Within DFT (r2SCAN), the (112) surface plane of Na3AgAl4O8 (sodium silver aluminum oxide) in P-4 is found to have a surface formation energy of 1.6 J/m2.
The (10-10) surface plane of MnRhP (manganese rhodium phosphide) in P-62m was studied in DFT (r2SCAN), where its surface formation energy equals 1.5 J/m2.
Within DFT (r2SCAN), the (11-2) surface plane of La2BiO2 (lanthanum bismuth oxide) in P21/c is found to have a surface formation energy of 0.8 J/m2.
Within DFT (r2SCAN), the (310) surface plane of Cr5B3 (chromium boride) in I4/mcm (no spin) is found to have a surface formation energy of 3.9 J/m2.
Within DFT (r2SCAN), the (001) surface of FrScTe2 in C2/c is found to have a surface formation energy of 0.2 J/m2.
Within DFT (r2SCAN), the (0001) surface plane of TbCuAuAs2 (terbium copper gold arsenide) in P3m1 is found to have a surface formation energy of 0.5 J/m2.
Within DFT (r2SCAN), the (011) surface plane of YScS3 (yttrium scandium sulfide) in Cmcm is found to have a surface formation energy of 0.6 J/m2.
Within DFT (r2SCAN), the (010) surface of CuGaTeS in Cc is found to have a surface formation energy of 0.4 J/m2.
The (001) surface plane of Tl3ScIn2Se6 (thallium scandium indium selenide) in C2/m was studied in r2SCAN+rVV10 (remark: may be polar), where its surface formation energy equals 0.7 J/m2.
The (12-32) surface plane of CsAgTe (cesium silver telluride) in R-3 was studied in r2SCAN+rVV10 (remark: perhaps lowered by a distortion), where its surface formation energy equals 0.3 J/m2.
The (0001) surface of Ca3LaSb3 in R-3 was studied in r2SCAN+rVV10, where its surface formation energy equals 0.5 J/m2.
the Gd3TaO4N2 (310) surface in Cmc21 was studied in DFT (r2SCAN), where its surface formation energy equals 1.2 J/m2.
Within DFT (r2SCAN), the CaBeAlPN4 (0001) surface in P31 (remark: may be polar) is found to have a surface formation energy of 2.5 J/m2.
Within DFT (r2SCAN), the Ge2SiN4 (001) surface in P21/m is found to have a surface formation energy of 1.9 J/m2.
Within DFT (r2SCAN), the YSc2Ge6SbTe12 (101) surface in C2/m is found to have a surface formation energy of 0.3 J/m2.
The (110) surface of Zr24RuW7N48 in Cm was studied in DFT (r2SCAN) (remark: may be polar), where its surface formation energy equals 1.8 J/m2.
the K3Ca12Bi4Se3Br9 (10-10) surface in R32 was studied in DFT (r2SCAN), where its surface formation energy equals 0.5 J/m2.
the WO2F2 (10-11) surface in R3c was studied in r2SCAN+rVV10, where its surface formation energy equals 0.4 J/m2.
The (110) surface plane of Ni-Pd compound NiPd4 in I4/m was studied in DFT (r2SCAN), where its surface formation energy equals 1.9 J/m2.
the PdTi8As4Te8 (0001) surface in R-3m was studied in DFT (r2SCAN), where its surface formation energy equals 0.2 J/m2.
the Mg4Te3Se (110) surface in I-42m was studied in r2SCAN+rVV10, where its surface formation energy equals 0.5 J/m2.
Within DFT (r2SCAN), the (100) surface of CsAlTiO4 in Pna21 is found to have a surface formation energy of 0.5 J/m2.
The (310) surface plane of CoNbO4 (cobalt niobium oxide) in I41md (no spin) was studied in DFT (r2SCAN) (remark: may be polar), where its surface formation energy equals 1.4 J/m2.
Within DFT (r2SCAN), the (010) surface of Cu6GaGe in Pmm2 is found to have a surface formation energy of 1.3 J/m2.
Within DFT (r2SCAN), the (110) surface of AlSi2C2N in Cmc21 is found to have a surface formation energy of 2.5 J/m2.
Within DFT (r2SCAN), the (10-12) surface plane of AlTa2N3 (aluminum tantalum nitride) in P63/mmc is found to have a surface formation energy of 3.0 J/m2.
Within DFT (r2SCAN), the wurtz-stannite Ag2CdGeS4 (110) surface is found to have a surface formation energy of 0.3 J/m2.
The (100) surface plane of Ni4Pt2In2N (nickel platinum indium nitride) in P4/mmm (no spin) was studied in DFT (r2SCAN), where its surface formation energy equals 1.5 J/m2.
Within DFT (r2SCAN), the (01-15) surface plane of GaVO2 (gallium vanadium oxide) in R-3m is found to have a surface formation energy of 1.1 J/m2.
the Lu2Zn6Th2O6S7 (01-12) surface in P3m1 was studied in DFT (r2SCAN) (remark: may be polar), where its surface formation energy equals 0.8 J/m2.
Within DFT (r2SCAN), the Ga4As2O9 (010) surface in Pmna is found to have a surface formation energy of 1.0 J/m2.
Within DFT (r2SCAN), the (001) surface plane of ScHf7N10 (scandium hafnium nitride) in Pm is found to have a surface formation energy of 1.6 J/m2.